According to HSE06+D3, Hf2Sn3S6Se4 (space group P3m1, trigonal) (at a pressure of 2 GPa) has an a of 3.662 Å, a unit-cell parameter c of 29.25 Å, a calculated density of 5.971 g/cm³, a mean NN distance of 2.574 Å, a smallest first-neighbour distance of selenium of 2.649 Å and a d_max from Se to its first coordination shell of 2.652 Å.